Calculated properties

Compound & Case & Functional & Remark & Result \\
\hline
germanium (100) surface in the 2×1 reconstruction with one bromine atom at each end of every dimer & etch step (*Ge)2(*GeBr)GeBr + MeOH(g) → (*Ge)2(*GeBr)Ge(OCH3) + HBr(g) (MeOH replacing Br), 1.28 nm² supercell & HSE06-D3(BJ)//r²SCAN+rVV10 & its k-points omit Γ, so the gap may be too wide & computed gap of the thin slab with its surface states (before the step) 1.63 eV; highest occupied level of the slab (before the step, relative to vacuum) -6.29 eV; lowest unoccupied level of the slab (before the step, relative to vacuum) -4.66 eV; computed gap of the thin slab with its surface states (after the step, with any gaseous product gone) 1.65 eV; highest occupied level of the slab (after the step, with any gaseous product gone, relative to vacuum) -6.13 eV; lowest unoccupied level of the slab (after the step, with any gaseous product gone, relative to vacuum) -4.48 eV \\
α-cristobalite SiO$_2$(101) surface with 4.9 single silanols/nm² & etch step (*O)3Si(OCH3) + HF(g) → (*O)2SiF(OCH3) + *OH (HF breaking the Si-O back bond), 1.63 nm² supercell & HSE06-D3(BJ)//r²SCAN+rVV10 & the product has a lower form & computed gap of the thin slab with its surface states (with the products adsorbed) 7.65 eV \\
amorphous Si$_3$N$_4$ surface terminated with 4.3 NH$_2$ and 4.3 NH per nm² & etch step (*N)2SiF2 + HF(g) → (*N)SiF3 + *NH (HF breaking the Si-N back bond; once the site has reacted with 1 HF), Si center, neighbors before reaction F (1.59 Å), F (1.60 Å), N (1.72 Å) and N (1.73 Å), scission of the 1.72 Å bond, 1.16 nm² cell & r²SCAN+rVV10 & one patch of a glass that a learned potential made; one site of one small amorphous model; the surface is metastable, as it has a lower form & computed gap of the thin slab with its surface states (before the step) 3.91 eV; computed gap of the thin slab with its surface states (at the transition state) 4.01 eV \\
H-passivated Si(001)-2×1 & reaction GeH3SiH3(g) + H* → SiH3* + GeH4(g) (exchange with a surface group; the molecule's Si atom gives one of its own H atoms to the leaving group, and takes the surface's) at a surface Si atom, 2.36 nm² surface cell & HSE06-D3(BJ)//r²SCAN+rVV10 & its k-points omit Γ, so the gap may be too wide & computed gap of the thin slab with its surface states (before the step) 2.41 eV; highest occupied level of the slab (before the step, relative to vacuum) -5.63 eV; lowest unoccupied level of the slab (before the step, relative to vacuum) -3.22 eV; computed gap of the thin slab with its surface states (at the transition state) 2.38 eV; computed gap of the thin slab with its surface states (after the step, with any gaseous product gone) 2.41 eV; highest occupied level of the slab (after the step, with any gaseous product gone, relative to vacuum) -5.63 eV \\
clean GaAs(110) surface & etch step (*As)2(*AsCl)GaCl → the surface without it + GaCl(g) (GaCl leaving; once the site has reacted with 1 Cl2), 1.35 nm² supercell & HSE06-D3(BJ)//r²SCAN+rVV10 & a structure isn't fully relaxed; it's only for a move to another site; its electronic state is in doubt; its k-points omit Γ, so the gap may be too wide; the saddle may be that of another motion & computed gap of the thin slab with its surface states (at the transition state) 0.41 eV \\
fluorinated α-Al$_2$O$_3$(1-102) with 8.2 terminal and 8.2 bridging F per nm² & etch step *AlF + *O + HF(g) + HF(g) → *AlF-F + *O-H + HF(g), where F is shared with Al (HF splitting its H-F bond over AlF and O, with a second HF as the proton's relay), at a site with one Al that starts bonded to O at 1.83, O at 1.85, O at 1.88, O at 1.94, O at 2.00 and F at 1.93 Å, 1.22 nm² cell & HSE06-D3(BJ)//r²SCAN+rVV10 & the surface is metastable, as it has a lower form & computed gap of the thin slab with its surface states (before the step) 7.52 eV; highest occupied level of the slab (before the step, relative to vacuum) -12.47 eV; lowest unoccupied level of the slab (before the step, relative to vacuum) -4.95 eV \\
otherwise H-covered Si(001)-2×1, with its top layer of Ge & reaction B(C2H5)2* → BH(C2H5)* + C2H4(g) (β-hydride elimination; the group's β H atom goes to the B atom that bore the alkyl) at the two atoms of one dimer (Ge-B(C2H5)2 and Ge-H), 2.36 nm² cell & HSE06-D3(BJ)//r²SCAN+rVV10 & its k-points omit Γ, so the gap may be too wide & computed gap of the thin slab with its surface states (before the step) 2.45 eV; highest occupied level of the slab (before the step, relative to vacuum) -5.33 eV; lowest unoccupied level of the slab (before the step, relative to vacuum) -2.87 eV; computed gap of the thin slab with its surface states (after the step, with any gaseous product gone) 2.45 eV; highest occupied level of the slab (after the step, with any gaseous product gone, relative to vacuum) -5.41 eV; lowest unoccupied level of the slab (after the step, with any gaseous product gone, relative to vacuum) -2.96 eV \\
clean AlN(10-10) surface & etch step *AlCl + HCl(g) → *AlCl-Cl + H (on 1 N), where Cl is shared with Al (HCl splitting its H-Cl bond; once the site has reacted with 1 HCl), 0.93 nm² supercell & HSE06-D3(BJ)//r²SCAN+rVV10 & the molecule first splits at other atoms; the saddle covers only a later part of the step & computed gap of the thin slab with its surface states (at the transition state) 3.47 eV \\